First-principles data

Calculations on a neutral vacant Pd site (next to 7 Ga, 1 Hf and 6 Pd) in HfPd3Ga2 (P-3m1, no. 164) (36 atoms per supercell, pure elements as reference) with optB88-vdW (remark: doubtful: it includes the strain energy of another functional's geometry) yield a defect formation energy of 1.12 eV.
Calculations on a neutral vacant Mn site (site 1 of 2) in SrMnBi2 (C2, no. 5) (32 atoms per supercell, pure elements as reference) with vdW-DF2 (remark: doubtful: it includes the strain energy of another functional's geometry) yield a defect formation energy of -0.47 eV.
With TM, we obtain for a neutral vacant Ni site in Ti2Ir9Ni (P4/mmm, no. 123) (48 atoms per supercell, pure elements as reference) (remark: doubtful: it includes the strain energy of another functional's geometry) a defect formation energy of 2.24 eV.
With r2SCAN+rVV10, we obtain for a neutral Ti-on-Ge antisite in Ti6PtGe2 (P-62m) (27-atom cell, from the pure elements) (remark: doubtful: it includes the strain energy of another functional's geometry) a defect formation energy of 2.32 eV.
Calculations on a neutral vacant N site (site 1 of 8) in ScInAl6N8 (P3m1, no. 156) (64 atoms per supercell, pure elements as reference) with DFT-LDA (remark: doubtful: it includes the strain energy of another functional's geometry) yield a defect formation energy of 6.11 eV.
Calculations on the neutral Cu interstitial in Hf4TaSe10 (C2/m, no. 12) (30 atoms per supercell, pure elements as reference) with MACE-MPA-0 (machine-learned potential) (remark: doubtful: it includes the strain energy of another functional's geometry) yield a defect formation energy of 0.28 eV.
With r²SCAN, we obtain for a neutral Te antisite on the Pb site in UPb2TeO8 (P21/c, no. 14) (24 atoms per supercell, pure elements as reference) a defect formation energy of 2.84 eV.
With DFT-LDA, we obtain for a neutral Ge antisite on the Sn site (site 1 of 2) in SnGe5 (P3m1, no. 156) (48-atom supercell, Sn-rich conditions) (remark: doubtful: it includes the strain energy of another functional's geometry) a defect formation energy of -0.08 eV.
With HSE, we obtain for a neutral Sc antisite on the Zn site in ScZrZn2 (P4/mmm, no. 123) (32 atoms per supercell, pure elements as reference) (remark: doubtful: it includes the strain energy of another functional's geometry) a defect formation energy of 1.70 eV.
Calculations on a neutral vacant Pd site in Sc5PtPd2 (Fmmm, no. 69) (32 atoms per supercell, pure elements as reference) with SOGGA11 (remark: doubtful: it includes the strain energy of another functional's geometry) yield a defect formation energy of 1.64 eV.
With SevenNet-0 (machine-learned potential), we obtain for a neutral V vacancy in Zr2Ti2VN5 (R-3m) (40-atom cell, from the pure elements) a defect formation energy of 2.07 eV.
Calculations on a neutral Rb self-interstitial in RbMg4Sb3 (P4/mmm, no. 123) (32 atoms per supercell, pure elements as reference) with SCAN (remark: doubtful: it includes the strain energy of another functional's geometry) yield a defect formation energy of 1.11 eV.
Calculations on a neutral vacant Zn site in SrZn2F6 (C2/m, no. 12) (36 atoms per supercell, pure elements as reference) with GGA-PBEsol (remark: doubtful) yield a defect formation energy of 7.40 eV.
Calculations on a neutral vacant La site in LaYCN2O2 (P3m1, no. 156) (28 atoms per supercell, pure elements as reference) with SevenNet-l3i5 (machine-learned potential) yield a defect formation energy of 11.66 eV.
Calculations on a neutral V vacancy (site 1 of 2) in V2W3N5 (Cm) (30-atom cell, from the pure elements) with HSE (remark: doubtful: it includes the strain energy of another functional's geometry) yield a defect formation energy of 0.29 eV.
Calculations on a neutral vacant Ti site (next to 9 Ti and 5 Zn) in Ti3RhZn2 (P4mm, no. 99) (24 atoms per supercell, pure elements as reference) with BEEF-vdW yield a defect formation energy of 2.49 eV.